Computed values

an originally bare rutile-type TiO2(110) slab with 2.6 O nm⁻² removed and 2 F added in place of each (1.15 nm² surface cell) was studied in r2SCAN+rVV10 (remark: sensitive to the slab's thickness), where its mean Bader charge per added fluorine atom bonded to 2 Ti equals -0.71 e and its d_F-Ti (avg.), added F bound to 2 Ti equals 1.982 Å. H-adsorbed Si(111) (θ = 2.6 H/nm², clean starting surface: 2×2 with adatoms and rest atoms) (1.53 nm² surface cell) was studied in r2SCAN+rVV10 (remark: a rebuilt layer, which a real surface needn't reach), where its mean Bader charge per added hydrogen atom bonded to 1 Si equals -0.66 e and its d_H-Si (avg.), added H bound to 1 Si equals 1.496 Å. Within r2SCAN+rVV10, the previously adsorbate-free (-111) face of monoclinic-phase HfO2 in which 5.3 oxygen atoms per nm² have been exchanged for sulfur (1.31 nm² surface cell) is found to have a mean Bader charge per added sulfur atom bonded to 2 Hf of -1.07 e and a d_S-Hf (avg.), added S bound to 2 Hf of 2.440 Å. Within r2SCAN+rVV10, rearranged F-containing amorphous SiO2 after replacement of 4.1 O/nm² with 2 F each (1.45 nm² surface cell) (remark: a rebuilt layer, which a real surface needn't reach; one patch of a glass that a learned potential made) is found to have a mean Bader charge per added fluorine atom bonded to 1 Si of -0.86 e and a d_F-Si (avg.), added F bound to 1 Si of 1.570 Å.